First-principles data

Compound	Theory	Remark	Result
diamond (C) containing 10^18.5 B atoms/cm³, synthesized in 10^−1 bar of hydrogen at 1700 °C and subsequently heat-treated at 600 °C	VASP (PBEsol)	hydrogen from H2 or its compound with the anion, whichever gives it the lower chemical potential; an upper limit	base-10 logarithm of the compensating charge per cubic centimeter 12
germanium containing 10^20.01 gallium atoms per cm³ and grown at 840 °C	HSE (25% exact exchange in Si, 33% in Ge) defect energies with mass action	an upper limit	base-10 logarithm of the compensating charge per cubic centimeter 12
SnSe, doped with 10^18.65 cm⁻³ Na, grown at 300 °C with anion share 1	our DFT code (r2SCAN)	an upper limit	base-10 logarithm of the compensating charge per cubic centimeter 12
magnesium-doped CuAlO2 with a dopant concentration of 10^16.6 cm⁻³, grown at 1080 °C with anion and copper shares of 0.6 and 1 respectively	VASP (PBEsol)	-	base-10 logarithm of the compensating charge per cubic centimeter 15.34
ZnTe, doped with 10^17.9 cm⁻³ P, grown at 700 °C with anion share 0.3	our DFT code (r2SCAN)	an upper limit	base-10 logarithm of the compensating charge per cubic centimeter 12
GaAs grown in a hydrogen ambient (10^−4 bar, 800 °C, anion share 0.4) with Mg at a doping level of 10^18.1 cm⁻³ and given a post-growth anneal at 600 °C	our DFT code (r2SCAN)	an upper limit	base-10 logarithm of the compensating charge per cubic centimeter 12
GaP, doped with 10^17 cm⁻³ Zn, grown at 500 °C with anion share 0.5 and 10^−1 bar of hydrogen, annealed at 475 °C	our DFT code (r2SCAN)	an upper limit	base-10 logarithm of the compensating charge per cubic centimeter 12
crystal of Cu2O grown at anion share 0 and a temperature of 900 °C, with calcium doping of 10^17 per cm³	VASP (PBEsol with hybrid band edges)	-	base-10 logarithm of the compensating charge per cubic centimeter 18.88
50% GaSb-alloyed GaAs:Zn (N_Zn = 10^16.4 cm⁻³, T_growth = 550 °C, anion share = 0.3)	VASP (PBEsol with hybrid band edges)	an upper limit	base-10 logarithm of the compensating charge per cubic centimeter 12
32% AlAs-alloyed GaAs:Be (N_Be = 10^18.5 cm⁻³, T_growth = 600 °C, anion share = 0.5)	our DFT code (r2SCAN)	an upper limit	base-10 logarithm of the compensating charge per cubic centimeter 12
WSe2, doped with 10^20.7 cm⁻³ Ta, grown at 400 °C with anion share 0	our DFT code (r2SCAN)	an upper limit	base-10 logarithm of the compensating charge per cubic centimeter 12
GaAs with 50% GaP, doped with 10^17.1 cm⁻³ Be, grown at 480 °C with anion share 0.6 and 10^−3.5 bar of hydrogen, annealed at 350 °C	our DFT code (r2SCAN)	an upper limit	base-10 logarithm of the compensating charge per cubic centimeter 12
crystal of CdTe grown at anion share 1 and a temperature of 650 °C, with sodium doping of 10^19.9 per cm³	VASP (PBEsol)	-	base-10 logarithm of the compensating charge per cubic centimeter 18.98
30% WS2-alloyed WSe2:Nb (N_Nb = 10^20.7 cm⁻³, T_growth = 650 °C, anion share = 0.7)	our DFT code (r2SCAN)	an upper limit	base-10 logarithm of the compensating charge per cubic centimeter 12
GaAs with 40% GaP, doped with 10^15.4 cm⁻³ Be, grown at 600 °C with anion share 0.7	our DFT code (r2SCAN)	an upper limit	base-10 logarithm of the compensating charge per cubic centimeter 12
CuGaSe2 with a CuGaS2 content of 27% and sodium doping of 10^18 cm⁻³, for a growth temperature of 950 °C, an anion share of 1 and a copper share of 0.9	HSE (33% exact exchange) defect energies with mass action	-	base-10 logarithm of the compensating charge per cubic centimeter 17.39; μ − μ_sat -0.0906 eV
BAs grown in a hydrogen ambient (10^−2 bar, 900 °C, anion share 1) with Be at a doping level of 10^19.3 cm⁻³ and given a post-growth anneal at 900 °C	VASP (PBEsol)	an upper limit	base-10 logarithm of the compensating charge per cubic centimeter 12
ZnSe, doped with 10^17.7 cm⁻³ Li, grown at 1000 °C with anion share 1	VASP (PBEsol with hybrid band edges)	-	base-10 logarithm of the compensating charge per cubic centimeter 17.24; μ − μ_sat -0.708 eV
WSe2, doped with 10^17.1 cm⁻³ As, grown at 600 °C with anion share 1 and 10^−3.5 bar of hydrogen, annealed at 425 °C	VASP (PBEsol)	an upper limit	base-10 logarithm of the compensating charge per cubic centimeter 12
MoS2, doped with 10^20.67 cm⁻³ Nb, grown at 1100 °C with anion share 0.9	HSE06 defect energies with mass action	an upper limit	base-10 logarithm of the compensating charge per cubic centimeter 12
MoSe2, doped with 10^20.7 cm⁻³ Nb, grown at 1100 °C with anion share 0.72	VASP (PBEsol with hybrid band edges)	an upper limit	base-10 logarithm of the compensating charge per cubic centimeter 12
crystal of WS2 grown at anion share 0.5 and a temperature of 1100 °C, with niobium doping of 10^20.05 per cm³	VASP (PBEsol with hybrid band edges)	an upper limit	base-10 logarithm of the compensating charge per cubic centimeter 12
Ge_(1−x)Si_x (x = 10%) doped with 10^19.92 cm⁻³ Ga and grown at 900 °C	VASP (PBEsol)	an upper limit	base-10 logarithm of the compensating charge per cubic centimeter 12
10% SnSe-alloyed SnS:Na (N_Na = 10^17.8 cm⁻³, T_growth = 300 °C, anion share = 0.85)	HSE (33% exact exchange) defect energies in mass action	an upper limit	base-10 logarithm of the compensating charge per cubic centimeter 12
GaAs, doped with 10^15.5 cm⁻³ Be and 10^18.2 cm⁻³ N, grown at 600 °C with anion share 0.5	our DFT code (r2SCAN)	an upper limit	base-10 logarithm of the compensating charge per cubic centimeter 12
InAs with 47% GaAs, doped with 10^17.3 cm⁻³ Be, grown at 500 °C with anion share 0.7	our DFT code (r2SCAN)	an upper limit	base-10 logarithm of the compensating charge per cubic centimeter 12
germanium containing 10^19.7 aluminum atoms per cm³ and grown at 800 °C	VASP (PBEsol with hybrid band edges)	an upper limit	base-10 logarithm of the compensating charge per cubic centimeter 12
Al-doped 4H-SiC (10^16.5 cm⁻³) grown at 1200 °C with an anion share of 0.9	VASP (PBEsol with hybrid band edges)	an upper limit	base-10 logarithm of the compensating charge per cubic centimeter 12
Ge_(1−x)Si_x (x = 50%) doped with 10^19.2 cm⁻³ B and grown at 900 °C	HSE (25% exact exchange in Si, 33% in Ge) defect energies in mass action	an upper limit	base-10 logarithm of the compensating charge per cubic centimeter 12
silicon containing 10^16 boron atoms per cm³ and grown at 1200 °C	our DFT code (r2SCAN)	an upper limit	base-10 logarithm of the compensating charge per cubic centimeter 12
ZnTe grown at 700 °C and anion share 0.2 with P and S doping concentrations of 10^17.5 and 10^17.5 cm⁻³	VASP (PBEsol)	an upper limit	base-10 logarithm of the compensating charge per cubic centimeter 12
GaSe, doped with 10^16.5 cm⁻³ Be, grown at 900 °C with anion share 0	VASP (PBEsol with hybrid band edges)	-	base-10 logarithm of the compensating charge per cubic centimeter 17.56; μ − μ_sat -0.697 eV